1. Cu<sub>2</sub>InAlS<sub>4</sub> (No. 164): MACE-MPA-0 (machine-learned potential) enthalpy of formation -0.53 eV per atom
2. CrMoO<sub>6</sub> (No. 11), under biaxial strain of -2.25% in the (001) plane, other dimensions fixed: rev-vdW-DF2 average electron effective mass 1.30 m0